Computed values

Compound, System, Functional, Remark, Result
non-crystalline La0.1818Si0.1818O0.6364, "Al interstitial, mean across sites", HSE06 hybrid DFT, this method failed its lab check; a learned potential made the glass, "defect U_eff, charge state +2 -0.91 eV"
non-crystalline Hf0.1667Si0.1667O0.6667, "antisite Si on the Hf site, mean across sites", HSE06 hybrid DFT, this method failed its lab check; a learned potential made the glass; only 2 of 6 sites gave a value, "defect U_eff, charge state -1 -1.23 eV"
non-crystalline W0.25O0.75, "H at the O position, mean across sites", HSE06 hybrid DFT, this method failed its lab check; a learned potential made the glass; only 1 of 6 sites gave a value, "defect U_eff, charge state 0 0.40 eV"
non-crystalline Si0.4N0.4O0.2, "Bi at the Si position, mean across sites", HSE06 hybrid DFT, this method failed its lab check in oxides; a learned potential made the glass; only 2 of 6 sites gave a value, "defect U_eff, charge state -1 3.82 eV"